At the HISS level, Co at the Zn position (Co_Zn) in ilmenite-type ZnGeO3 (12.5% Co substitution) shows a computed widest band gap in the vicinity of the Fermi level of 5.280 eV, a computed electronic gap between occupied and empty levels of 5.280 eV, a M_tot per cell of 3 μ_B and a maximum atom-resolved spin moment of 2.695 μ_B. At the HISS level, MoO2Cl2 (space group Cc) shows a computed widest band gap in the vicinity of the Fermi level of 3.557 eV and a computed electronic gap between occupied and empty levels of 3.557 eV.